Computed values

HSE06 hybrid DFT gives Si on S's site in zinc-blende CdS (F-43m) (remark: a further charge may be stable) a max. stable charge state q of 4 e and a lower limit of the stable charge states of -1 e.
HSE06 hybrid DFT predicts that the Nb_Ti defect in cubic SrTiO3 (remark: a further charge may be stable; this method missed its lab check) has a max. stable charge state q of 1 e and a lower limit of the stable charge states of 0.00 e.
DD-RSH-CAM predicts that the Cu_Ti defect in rutile TiO2 (P4_2/mnm, tetragonal) (remark: a further charge may be stable; this method missed its lab check) has a max. stable charge state q of 0.00 e and a lower limit of the stable charge states of -2 e.
dielectric-dependent range-separated hybrid r2SCAN gives N-for-Se substitution in a freestanding 2H-phase MoSe2 monolayer an upper limit of the stable charge-state range of 1 e and a lower limit of the stable charge-state range of -1 e.
DD-RSH-CAM predicts that the Mo_i defect in ZnSe (remark: a lower state may be missing; a further charge may be stable; this method missed its lab check) has a max. stable charge state q of 3 e and a lower limit of the stable charge states of 0.00 e.
r2SCAN with HSE06 band edges gives the Si_i defect in sellaite (MgF2) (remark: a lower state may be missing) a max. stable charge state q of 4 e.
HSE06 hybrid DFT gives the B_i defect in wurtzite CdSe (P6_3mc, hexagonal) (remark: a lower state may be missing; this method missed its lab check) a max. stable charge state q of 3 e and a lower limit of the stable charge states of 0.00 e.
r2SCAN with HSE06 band edges gives the Ti_i defect in quartz-type GeO2 (remark: a lower state may be missing; a further charge may be stable) a max. stable charge state q of 4 e and a lower limit of the stable charge states of 0.00 e.
r2SCAN with HSE06 band edges predicts that the Fe_Ge defect in Ge (remark: a further charge may be stable; this method missed its lab check) has a max. stable charge state q of 0.00 e.
HSE06 hybrid DFT gives the Fe_Y defect in monoclinic YAl3N4 (Cm, monoclinic) (an ordered alloy) (remark: this method missed its lab check) a max. stable charge state q of 1 e and a lower limit of the stable charge states of -1 e.
HSE06 hybrid DFT predicts that the Co_Al defect in cubic In3AlAs4 (P-43m, cubic) (an ordered alloy) (remark: a further charge may be stable; this method missed its lab check) has a max. stable charge state q of 0.00 e and a lower limit of the stable charge states of -1 e.
DD-RSH-CAM predicts that B on Te's site in alpha-GeTe (R3m) (remark: this method missed its lab check) has a max. stable charge state q of 0.00 e and a lower limit of the stable charge states of -3 e.
DD-RSH-CAM predicts that the La_Hf defect in orthorhombic HfZrO4 (Cmmm, orthorhombic) (remark: a lower state may be missing; the carriers may be the host's own; a charge may not be stable; a further charge may be stable; this method missed its lab check) has a max. stable charge state q of 1 e.
DD-RSH-CAM gives Mg on Ge's site in GeSi3 (P-4m2) (an ordered alloy) (remark: this method missed its lab check) a max. stable charge state q of 0.00 e.
HSE06 hybrid DFT predicts that H on O's site in beta-Ga2O3 (C2/m) (on the 4i site with 3 Ga neighbours at a mean 1.87 Å) (remark: a further charge may be stable; this method missed its lab check) has a max. stable charge state q of 1 e and a lower limit of the stable charge states of 0.00 e.
HSE06 hybrid DFT gives the Mg_Zr defect in tetragonal ZrO2 a max. stable charge state q of 2 e and a lower limit of the stable charge states of -2 e.
HSE06 hybrid DFT gives the Cu_C defect in 4H-SiC (on the 2a site with 4 Si neighbours at a mean 1.89 Å) (remark: a further charge may be stable; this method missed its lab check) a max. stable charge state q of 3 e.
HSE06 hybrid DFT predicts that Ir on Si's site in zinc-blende GeSi (F-43m) has a max. stable charge state q of 1 e and a lower limit of the stable charge states of -1 e.
DD-RSH-CAM predicts that interstitial Au in C (Fd-3m) (remark: a lower state may be missing; a further charge may be stable; the guest may have taken a host atom's site; this method missed its lab check) has a max. stable charge state q of 2 e and a lower limit of the stable charge states of -1 e.
DD-RSH-CAM predicts that the Sc_Hf defect in t-HfO2 (remark: this method missed its lab check) has a max. stable charge state q of 1 e and a lower limit of the stable charge states of -1 e.
HSE06 hybrid DFT predicts that Co-for-W substitution in a freestanding 2H-phase WSe2 monolayer (remark: a charge is only barely stable) has an upper limit of the stable charge-state range of 1 e and a lower limit of the stable charge-state range of -2 e.
r2SCAN+rVV10 with HSE06 band edges predicts that the Cl_i defect in monoclinic As2Se3 (C2/m, monoclinic) (remark: a lower state may be missing; this method missed its lab check) has a max. stable charge state q of 1 e and a lower limit of the stable charge states of -1 e.
r2SCAN with HSE06 band edges predicts that the Sn_Y defect in β-YF3 (remark: this method missed its lab check) has a max. stable charge state q of 1 e.
HSE06 hybrid DFT predicts that the Ru_Ti defect in rhombohedral Pb2ZrTiO6 (R3m, rhombohedral) (remark: a charge may not be stable) has a max. stable charge state q of 3 e.